First-principles data

Compound & Space group & Case & Theory & Remark & Result \\
\hline
Rb2CsScF6 & I4/m, no. 87 & (110) in-plane biaxial strain of +2.4% & DFT-LDA & doubtful & hole effective mass (harmonic mean over directions) 2.551 m_e \\
LiCaSb & P4/nmm, no. 129 & - & GW (G0W0@PBE) & - & computed band-gap energy 1.71 eV \\
MnFe & Pm-3m & -3% uniaxial strain along [111] & DFT (PBEsol) & - & density of electronic states g(E) within roughly 0.2 eV on either side of the Fermi level 1.142 states/eV per atom; average Fermi velocity 3.046 10⁵ m/s; spin polarization near E_F 53.37 %; maximum local spin moment 1.584 Bohr magnetons; strain energy E_s 13.43 meV/atom; uniaxial stress (+ tensile, − compressive) -13.96 GPa \\
ordered Zn0.5Cd0.5SO4 & Amm2, no. 38 & - & DFT (PBEsol) & - & computed band-gap energy 3.14 eV \\